First-principles data

With HSE06, we obtain for a neutral Cu vacancy in Ti2MoCu (Fm-3m) (32-atom cell, from the pure elements) (remark: doubtful: it includes the strain energy of another functional's geometry) a formation energy of 2.19 eV. With rMS-RPBEl, we obtain for neutral C_{i} in CeCr2CSi2 (P4/mmm) (24-atom cell, from the pure elements) (remark: doubtful: it includes the strain energy of another functional's geometry) a formation energy of 2.81 eV.